MnCa2O3 in P-3m1, #164 was studied in PBEsol+SOC, where its net moment equals 0.8 μB per atom.
ZrHf2Ca3N6 in C2/m, #12 was studied in r²SCAN+SOC (remark: doubtful: it includes the strain energy of another functional's geometry), where its energy of mixing from CaHfN2 and CaZrN2 in the R-3m structure equals 0.717 meV/atom.
Within DD-r²SCANH, In2Li2STe3 in C2, #5 is found to have a calculated smallest direct gap of 2.679 eV.
AlZnSbTe in R3m, #160 was studied in r2SCAN meta-GGA, where its volume equals 29 Å³ per atom.
GaBa2SbO6 in Fm-3m, #225 was studied in DFT (PBEsol), where its shear modulus (Hill average) equals 88.58 GPa, its Young's modulus (Hill average) equals 223.1 GPa, its elastic constant C11 equals 234.9 GPa, its elastic constant C12 equals 114.0 GPa and its elastic constant C44 equals 114.4 GPa.
Within HISS, AlNi2Pd in P4/mmm, #123 (-1% uniaxial strain along [001]) (remark: without LO-TO splitting) is found to have a top optical phonon of 251 cm⁻¹.
Within PBEsol+U+SOC, Bi2TmO4Br in P4/mmm, #123 (+0.75% biaxial strain in the (001) plane) is found to have a net moment of 0.2 μB per atom.
Within DFT (PBEsol), RhZnTlI6 in P312, #149 (on the lattice of TlCdRhI6) is found to have a lowest optical phonon at the zone centre (negative if imaginary) of 21.54 cm⁻¹.
Within r2SCAN meta-GGA, SrMgSi in P42/mmc is found to have a density of states within about 0.2 eV of the Fermi level of 0.164 states/eV per atom.
Within r2SCAN meta-GGA, Li4KNBr2 in R-3m, #166 is found to have a lattice constant a of 3.893 Å, a lattice constant c of 33.36 Å, a density of 2.738 g/cm³, a mean distance to the nearest neighbour of 2.335 Å and a mean distance from Li to its nearest neighbour of 2.072 Å.
Within DFT (PBEsol), Ca2As in I4/mmm, #139 is found to have a calculated band gap of 0.0 eV.
Within DFT (PBEsol), Al5InSb6 in R3, #146 is found to have a calculated band gap of 0.8 eV.